Calculated properties

[r2SCAN+DMFT on the frontier bands at 600 K with U = 3.1 eV and J = 0.47 eV] VO2 (space group Pbcn), u: 3.1, j: 0.47, bands: r2scan, kelvin: 600: instantaneous on-site magnetic moment along a single axis from dynamical mean-field theory applied to the frontier bands = 1.03 μB
[r2SCAN+rVV10] monoclinic CaGa2BiAs (space group P2_1/m): net magnetic moment μ = 0.00 Bohr magnetons per atom